Simulation summary

GaN(0001), with NH2 on three in four of the top Ga atoms and NH3 on the rest by HSE06//r2SCAN+rVV10 (remark: the slab has an unscreened polarization field; a thin slab's edges, which may be those of its other face) => VBM energy with respect to the vacuum level -5.83 eV, conduction band edge energy on the absolute vacuum scale -2.39 eV